Sb2Te3 (R-3m), atomically thin sheet, 3-layer slab by hybrid DFT (HSE06) → ionization potential 4.7 eV
Bi2Sb4Te9 (C2/m) by PBE+D3(BJ) → volume 32 Å³ per atom
TaP4(101) surface (P4/mmm), 8.1 Å thick layer by AM05 → density of states within about 0.2 eV of the Fermi level 0.536 states/eV per atom
Mg2CdZnO4(11-20) surface (R3m), 7.8 Å thick layer by vdW-DF → surface energy 1.7 J/m²
Co2NiSi6 (P-3m1), In dopant on a Si site (next to 1 Co and 3 Ni), with 16.7% indium by DFT (r2SCAN) → density of states within about 0.4 eV of the Fermi level 0.321 states/eV per atom
W2Mo3 (C2/m) by DFT (PBEsol) → shortest distance between two atoms 2.717 Å
tetragonal LiH2N, neutral Li vacancy (14-fold site), 32-atom supercell, referenced to the pure elements by PET-OMat-S+D3(BJ) (machine-learned potential) → formation energy 3.2 eV
Hg2P3Cl(001) surface (C2/c), 11.2 Å thick layer by DFT (PBE) → electron affinity 4.8 eV